We ran LAK on r2SCAN geometries on a Ga atom (bonded to 4 O; 2.71 Å from the defect) at interstitial H (charge -1; as a hydroxyl; nearest metals Ga at 2.4 Å, Zn at 2.7 Å, Ga at 2.7 Å, Ga at 3.0 Å and Zn at 3.1 Å) in a-Ga-Zn-O (cation ratio Ga:Zn = 2:1) (remark: such values missed their lab check; a learned potential made the glass; metals trap two of the electrons) and found that its quadrupole coupling C_Q of ⁷¹Ga is 8.0 MHz.
We ran LAK on r2SCAN geometries on a Ga atom (bonded to 4 O; 2.98 Å from the defect) at an O vacancy holding two H (charge +2; as one H on metal and a hydroxyl; the missing O was bonded to 2 Ga and 1 Zn; nearest metals Ga at 1.9 Å, Ga at 1.9 Å, Ga at 3.5 Å, Zn at 3.8 Å and Ga at 3.8 Å) in a-Ga-Zn-O (cation ratio Ga:Zn = 1:1) (remark: such values missed their lab check; a learned potential made the glass; includes a lasting rearrangement of the glass) and found that its quadrupole coupling C_Q of ⁷¹Ga is 13.2 MHz.